Simulation summary

Compound  Case  Functional  Remark  Result
I41/amd Mo2N(001) on I4/mmm TiAl3(001)  -  r2SCAN+rVV10  -  work of separation 3.70 J/m²; shortest distance across 2.11 Å; contact potential -0.60 eV
Sb(0001) in contact with LiF(001)  -  r2SCAN+rVV10 with HSE06 band edges  -  electron barrier 6.86 eV
Ta3Ag on amorphous HfO2  -  r²SCAN  a learned potential made the glass  work function of the parted electrode 3.914 eV; unrelaxed work of separation 1.834 J/m²
MoTeS/MoSSe van der Waals heterostructure  -  HSE06 with r2SCAN's spin-orbit shift  -  calculated lower sheet's gap 1.938 eV; calculated upper sheet's gap 1.490 eV
4H-SiC with an a-Zr₀.₉Al₀.₁O₁.₉₅ overlayer  -  dielectric-dependent PBE0  a learned potential made the glass  calculated insulator gap 5.645 eV
Nb₂CS₂/1L WSe₂ contact  -  r2SCAN+rVV10 with HSE06 band edges  this method failed a lab check: a barrier's change between two contacts, against spectra  electron barrier 1.84 eV; hole barrier -0.091 eV
Cd₀.₄₃₇₅Mg₀.₅₆₂₅Se₀.₂₅Te₀.₇₅/Hg₀.₂₅Cd₀.₇₅Se₀.₂₅Te₀.₇₅ heterostructure, strained to MgTe (001)  -  HSE06 + spin-orbit coupling  -  electron barrier from the first layer into the second -0.807 eV; hole barrier from the first layer into the second -0.435 eV; calculated first layer's gap 1.949 eV; calculated second layer's gap 0.706 eV
a-Al₂O₃/PtZr interface  -  r2SCAN with HSE06 band edges  a learned potential made the glass; doubtful  hole barrier 4.448 eV
Ga(010) in contact with ε-TaN-type TaN(10−11)  -  r2SCAN+rVV10  -  work of separation 2.12 J/m²; work of adhesion (at most twice the metal's surface energy) 2.12 J/m²; spacing 1.53 Å
Nb₅Si₃ in contact with Si(100), with segregated H  -  r²SCAN  -  interface energy 1.46 J/m²
V(110) on YF3(010) (β-YF3 structure)  -  r2SCAN+rVV10 with HSE06 band edges  -  electron barrier 3.29 eV
a-SiO₂/PdTi interface  -  r2SCAN with HSE06 band edges  a learned potential made the glass; doubtful  hole barrier 5.019 eV
AlN(0001)A (P6₃mc) deposited on InS(101) (Pnnm)  -  r2SCAN+rVV10 with HSE06 band edges  -  valence offset (film less substrate) -1.33 eV; conduction offset (film less substrate) 2.43 eV
C_Si at the ScSi(010)/Si(001) interface  incorporated dose: 0.42x10^14 at/cm2  r²SCAN  another sort of site lies lower; an idealized interface; this method failed its lab check  segregation energy (from the interior of Si) -0.40 eV; segregation energy (from the interior of ScSi) -1.33 eV
ZrO₂(100) (P4₂/nmc) with a Lu₂WO₆(001) (P2/c) overlayer  -  r2SCAN+rVV10  -  work of separation 3.02 J/m²; shortest distance across 1.87 Å; interface dipole 1.07 eV
KNdTe₂(10-11) (R-3m) with a GeTe(11-20) (R3m) overlayer  -  r2SCAN+rVV10  -  work of separation 0.28 J/m²; shortest distance across 2.82 Å; interface dipole 1.04 eV